B2GP-PLYP-D3(BJ)//ωB97X-D3(BJ) run on gaseous MoO2Cl(OtBu), name: (tert-butoxo)chlorodioxomolybdenum (remark: not checked against measurements) finished: adiabatic ionisation potential (AIP) = 10.01 eV, vertical EA = 0.54 eV, adiabatic electron affinity (AEA) = 1.60 eV, vertical electron detachment energy of the anion = 2.15 eV
B2GP-PLYP-D3(BJ)//ωB97X-D3(BJ) run on gaseous Al(NMe2), name: (dimethylamido)aluminium (remark: not checked against measurements) finished: adiabatic ionisation potential (AIP) = 7.79 eV
PBE0-D3(BJ)//ωB97X-D3(BJ) run on gaseous GaF3(CO), name: carbonyltrifluorogallium (remark: not checked against measurements; DFT may falsely share the charge between the ion's pieces) finished: adiabatic ionisation energy (cation relaxes to weakly associated fragments) = 12.14 eV
r2SCAN-D4//ωB97X-D3(BJ) run on gaseous GeF2I2, name: difluorodiiodogermane (remark: not checked against measurements) finished: adiabatic ionisation potential (AIP) = 9.87 eV, adiabatic electron affinity (AEA) = 2.53 eV
r2SCAN-D4//ωB97X-D3(BJ) run on gaseous MoS3, name: molybdenum trisulfide (remark: not checked against measurements; the double hybrid and the other functionals disagree) finished: adiabatic ionisation energy to the rearranged cation = 8.56 eV
B2GP-PLYP-D3(BJ)//ωB97X-D3(BJ) run on gaseous Ir(CO)(PF3), name: carbonyl(trifluorophosphine)iridium (remark: not checked against measurements; includes a large, rough spin-orbit shift) finished: adiabatic ionisation potential (AIP) = 8.12 eV, vertical EA = 1.58 eV
B2GP-PLYP-D3(BJ)//ωB97X-D3(BJ) run on gaseous GeO2, name: germanium dioxide (remark: not checked against measurements) finished: adiabatic ionisation potential (AIP) = 11.98 eV, vertical EA = 1.13 eV, adiabatic electron affinity (AEA) = 2.02 eV, vertical electron detachment energy of the anion = 2.86 eV
ωB97M-V//ωB97X-D3(BJ) run on gaseous GeH2(NEtMe), name: (ethylmethylamido)dihydridogermanium (remark: not checked against measurements) finished: adiabatic ionisation potential (AIP) = 6.37 eV
ωB97M-V//ωB97X-D3(BJ) run on gaseous TiCl2(NCO), name: dichloro(isocyanato)titanium (remark: not checked against measurements) finished: adiabatic ionisation potential (AIP) = 8.88 eV
ωB97M-V//ωB97X-D3(BJ) run on gaseous FeOF, name: fluorooxoiron (remark: not checked against measurements; the double hybrid and the other functionals disagree; a ground state's spin is unsure) finished: adiabatic ionisation potential (AIP) = 10.82 eV
r2SCAN-D4//ωB97X-D3(BJ) run on gaseous MoCpCl(CO), name: carbonylchloro(cyclopentadienyl)molybdenum (remark: not checked against measurements; a ground state's spin is unsure) finished: adiabatic ionisation potential (AIP) = 6.97 eV
ωB97M-V//ωB97X-D3(BJ) run on gaseous ZrCl2(O2CH), name: dichloro(formato)zirconium (remark: not checked against measurements) finished: adiabatic ionisation potential (AIP) = 7.08 eV
ωB97M-V//ωB97X-D3(BJ) run on gaseous GaF2(thf), name: difluoro(tetrahydrofuran)gallium (remark: not checked against measurements) finished: adiabatic ionisation potential (AIP) = 6.79 eV
ωB97M-V//ωB97X-D3(BJ) run on gaseous CoOCl, name: chlorooxocobalt (remark: not checked against measurements; the double hybrid and the other functionals disagree; a ground state's spin is unsure) finished: adiabatic ionisation potential (AIP) = 11.15 eV
ωB97M-V//ωB97X-D3(BJ) run on gaseous RuClBr2, name: dibromochlororuthenium (remark: not checked against measurements; a ground state's spin is unsure) finished: adiabatic ionisation potential (AIP) = 9.42 eV
r2SCAN-D4//ωB97X-D3(BJ) run on gaseous CI, name: iodomethylidyne radical finished: adiabatic ionisation potential (AIP) = 8.72 eV
r2SCAN-D4//ωB97X-D3(BJ) run on gaseous RuI2, name: ruthenium diiodide (remark: not checked against measurements; a ground state's spin is unsure) finished: adiabatic ionisation potential (AIP) = 8.50 eV
r2SCAN-D4//ωB97X-D3(BJ) run on gaseous AlI2, name: aluminium diiodide finished: adiabatic ionisation potential (AIP) = 7.30 eV
B2GP-PLYP-D3(BJ)//ωB97X-D3(BJ) run on gaseous ZrCl(OMe), name: chloro(methoxo)zirconium (remark: not checked against measurements; a ground state's spin is unsure) finished: adiabatic ionisation potential (AIP) = 6.41 eV, vertical EA = 0.86 eV, adiabatic electron affinity (AEA) = 1.05 eV
r2SCAN-D4//ωB97X-D3(BJ) run on gaseous CF3CHF, name: 1,2,2,2-tetrafluoroethyl radical finished: adiabatic ionisation potential (AIP) = 9.74 eV
ωB97M-V//ωB97X-D3(BJ) run on gaseous WF4(OtBu), name: (tert-butoxo)tetrafluorotungsten (remark: not checked against measurements) finished: adiabatic ionisation energy (cation relaxes to weakly associated fragments) = 7.10 eV
r2SCAN-D4//ωB97X-D3(BJ) run on gaseous SiHFClBr, name: bromochlorofluorosilane finished: adiabatic ionisation potential (AIP) = 10.77 eV
r2SCAN-D4//ωB97X-D3(BJ) run on gaseous SbOBr2, name: dibromooxoantimony (remark: not checked against measurements) finished: adiabatic ionisation energy to the rearranged cation = 8.87 eV, vertical EA = 3.57 eV, adiabatic electron affinity (AEA) = 4.03 eV, vertical electron detachment energy of the anion = 4.17 eV
CCSD(T)//ωB97X-D3(BJ) run on gaseous GaMe(NH2)2, name: diamido(methyl)gallium (remark: not checked against measurements) finished: adiabatic ionisation potential (AIP) = 8.73 eV